Simulation summary

3R-tungsten disulphide (R3m, no. 160), n-type conduction
functional: HSE06 with spin–orbit coupling
S at carrier concentration 1e+18 cm⁻³ and T = 300 K: -513 μV/K
S at carrier concentration 1e+19 cm⁻³ and T = 300 K: -318 μV/K
S at carrier concentration 1e+20 cm⁻³ and T = 300 K: -152 μV/K
S at carrier concentration 1e+21 cm⁻³ and T = 300 K: -64 μV/K

monoclinic SrCa5S6 (C2/m, no. 12), n-type conduction
functional: HSE06 with spin–orbit coupling
S at carrier concentration 1e+18 cm⁻³ and T = 300 K: -495 μV/K
S at carrier concentration 1e+19 cm⁻³ and T = 300 K: -300 μV/K
S at carrier concentration 1e+20 cm⁻³ and T = 300 K: -125 μV/K
S at carrier concentration 1e+21 cm⁻³ and T = 300 K: -28 μV/K

cubic Ni3Ga7 (Im-3m, no. 229), holes
functional: r2SCAN with spin–orbit coupling
remark: The undoped crystal's own electrons and holes change the coefficient by 10 μV/K or more up to 10²¹ per cm³ at 300 K, up to 10²¹ at 600 K and up to 10²¹ at 900 K, and the second set's often at heavier doping and lower temperature too. Those values, of which some even have their sign reversed, hang on the overlap, and on giving electrons and holes the same relaxation time. HSE06 gives these bands no gap
S at carrier concentration 1e+18 cm⁻³ and T = 300 K: -4 μV/K
S at carrier concentration 1e+19 cm⁻³ and T = 300 K: -4 μV/K
S at carrier concentration 1e+20 cm⁻³ and T = 300 K: -3 μV/K
S at carrier concentration 1e+21 cm⁻³ and T = 300 K: -6 μV/K

ZnSiSb2 (I-42d), holes
functional: r2SCAN with spin–orbit coupling
remark: The undoped crystal's own electrons and holes change the coefficient by 10 μV/K or more up to 10¹⁹ per cm³ at 900 K, and the second set's often at heavier doping and lower temperature too. Those values hang on the gap, and on giving electrons and holes the same relaxation time. r2SCAN usually makes a gap too narrow. HSE06 gives these bands a gap of 1.02 eV
S at carrier concentration 1e+18 cm⁻³ and T = 300 K: 360 μV/K
S at carrier concentration 1e+19 cm⁻³ and T = 300 K: 190 μV/K
S at carrier concentration 1e+20 cm⁻³ and T = 300 K: 70 μV/K

rhombohedral Li4NCl (R-3m, no. 166), holes
functional: HSE06 with spin–orbit coupling
S at carrier concentration 1e+18 cm⁻³ and T = 300 K: 656 μV/K
S at carrier concentration 1e+19 cm⁻³ and T = 300 K: 458 μV/K
S at carrier concentration 1e+20 cm⁻³ and T = 300 K: 261 μV/K
S at carrier concentration 1e+21 cm⁻³ and T = 300 K: 78 μV/K

cubic Hf3GeO8 (P-43m, no. 215), holes
functional: HSE06 with spin–orbit coupling
S at carrier concentration 1e+18 cm⁻³ and T = 300 K: 851 μV/K
S at carrier concentration 1e+19 cm⁻³ and T = 300 K: 653 μV/K
S at carrier concentration 1e+20 cm⁻³ and T = 300 K: 454 μV/K
S at carrier concentration 1e+21 cm⁻³ and T = 300 K: 257 μV/K

triclinic C12H2AgBr2N4 (P-1, no. 2), n-type conduction
functional: r2SCAN with spin–orbit coupling
remark: The undoped crystal's own electrons and holes change the coefficient by 10 μV/K or more up to 10¹⁸ per cm³ at 300 K, up to 10²⁰ at 600 K and up to 10²⁰ at 900 K, and the second set's often at heavier doping and lower temperature too. Those values, of which some even have their sign reversed, hang on the gap, and on giving electrons and holes the same relaxation time. r2SCAN usually makes a gap too narrow. HSE06 gives these bands a gap of 0.55 eV
S at carrier concentration 1e+18 cm⁻³ and T = 300 K: -484 μV/K
S at carrier concentration 1e+19 cm⁻³ and T = 300 K: -418 μV/K
S at carrier concentration 1e+20 cm⁻³ and T = 300 K: -227 μV/K
S at carrier concentration 1e+21 cm⁻³ and T = 300 K: -46 μV/K

monoclinic KSe3 (C2, no. 5), n-type conduction
functional: HSE06 with spin–orbit coupling
S at carrier concentration 1e+18 cm⁻³ and T = 300 K: -468 μV/K
S at carrier concentration 1e+19 cm⁻³ and T = 300 K: -279 μV/K
S at carrier concentration 1e+20 cm⁻³ and T = 300 K: -141 μV/K
S at carrier concentration 1e+21 cm⁻³ and T = 300 K: -49 μV/K

monoclinic Sc2OSe2 (C2/m, no. 12), n-type conduction
functional: HSE06 with spin–orbit coupling
S at carrier concentration 1e+18 cm⁻³ and T = 300 K: -534 μV/K
S at carrier concentration 1e+19 cm⁻³ and T = 300 K: -336 μV/K
S at carrier concentration 1e+20 cm⁻³ and T = 300 K: -152 μV/K
S at carrier concentration 1e+21 cm⁻³ and T = 300 K: -40 μV/K

monoclinic Mg3SeS2 (Cc, no. 9), holes
functional: HSE06 with spin–orbit coupling
S at carrier concentration 1e+18 cm⁻³ and T = 300 K: 638 μV/K
S at carrier concentration 1e+19 cm⁻³ and T = 300 K: 441 μV/K
S at carrier concentration 1e+20 cm⁻³ and T = 300 K: 253 μV/K
S at carrier concentration 1e+21 cm⁻³ and T = 300 K: 96 μV/K

tetragonal lanthanum orthotantalate (I41/a, no. 88), holes
functional: HSE06 with spin–orbit coupling
S at carrier concentration 1e+18 cm⁻³ and T = 300 K: 771 μV/K
S at carrier concentration 1e+19 cm⁻³ and T = 300 K: 572 μV/K
S at carrier concentration 1e+20 cm⁻³ and T = 300 K: 375 μV/K
S at carrier concentration 1e+21 cm⁻³ and T = 300 K: 181 μV/K

tetragonal BaSr3Ti4O12 (I4mm, no. 107), holes
functional: HSE06 with spin–orbit coupling
S at carrier concentration 1e+18 cm⁻³ and T = 300 K: 623 μV/K
S at carrier concentration 1e+19 cm⁻³ and T = 300 K: 426 μV/K
S at carrier concentration 1e+20 cm⁻³ and T = 300 K: 239 μV/K
S at carrier concentration 1e+21 cm⁻³ and T = 300 K: 108 μV/K